Computed values

Within r²SCAN, trigonal Cd₂ZnSe₃ in No. 156 is found to have a volume per atom of 26.6 Å3/atom.